tetragonal Cu2 Mg1 Sn1 Te4 (space group I-42m) by r²SCAN+rVV10 => largest principal value of the r2SCAN BTE lattice thermal conductivity tensor at 300 K 6.54 W/mK
rhombohedral S1 Sb1 Sc2 (space group R-3m) by Ziman's formula (on r²SCAN's electron-phonon coupling, with PBEsol's spin-orbit correction) => d ln ρ_e-ph/dT at T = 300 K (r2SCAN, SOC-corrected where applicable) 0.371 % per K
tetragonal Bi3 La4 Te1 (space group I4/mmm) by r2SCAN => E_form -1.47 eV per atom
hexagonal Cu6 Ge1 Zn1 (space group P-6m2) by phonons alone in r²SCAN, at 300 K => r2SCAN electron mean free path at 300 K, including any spin-orbit correction 14.0 nm, phonon-limited electrical resistivity at 300 K (r2SCAN, including any spin-orbit correction) 7.04 micro-ohm cm